Calculated properties

When an O atom (bonded to Mo, and to Pt of the surface) of intact adsorbed MoO2Cl2 on bare Pt(111) slab (θ = 0.94 nm⁻²) is calculated with RPBE ΔSCF on r²SCAN+rVV10 geometries (remark: its lab check passed, but had no case like this; partly dissociated, with a bond stretched by over 18%), the core-level O 1s binding energy (from the Fermi level, calibrated to one measured line) is 529.83 eV.

We ran HSE06 + transition-state theory with a kT/h prefactor on an In dangling bond with two P and one O back bonds near the interface between Al2O3 and In-terminated InP(001) (0.5 Å into the InP from interface 1, the upper cation-terminated (001) face of InP against Al2O3, total charge 0, reaction: In-H → bare In + H in a nearby bond) (remark: one path at one site in one model; the bonds that change differ from those named; not checked against measurements) and found that its log10 of the zero-point-corrected forward rate per second (at 125 °C) is -4.6, its log10 of the zero-point-corrected forward rate per second (at 400 °C) is 2.8, its log10 of the zero-point-corrected reverse rate per second (at 125 °C) is 6.1 and its log10 of the zero-point-corrected reverse rate per second (at 400 °C) is 9.1.